First-principles data

We ran r²SCAN+U on triclinic ScCrV2O6 (P1, No. 1) and found that its Cr NQCC (absolute value) is 3.60 MHz and its highest ν_NQR(Cr) is 1.92 MHz.
When orthorhombic LaPdZn (Pnma, No. 62) is calculated with DFT-r2SCAN, the shortest Pd–Zn bond length is 2.69 Å and the shortest La–Pd bond length is 2.96 Å.
We ran DFT-r2SCAN on rhombohedral Rb2CaZn3F12 (R-3m, No. 166) and found that its ρ × λ (worst axis) is 397 ×10⁻¹⁶ Ω m² and its degree of spin polarization of the current is -100 %.
When trigonal K3Mg2CoF9 (P-3m1, No. 164) is calculated with r²SCAN+U, the average Bader volume per K atom is 17.2 Å^3, the average Bader volume per Mg atom is 4.4 Å^3, the average Bader volume per Co atom is 8.9 Å^3 and the average Bader volume per F atom is 13.8 Å^3.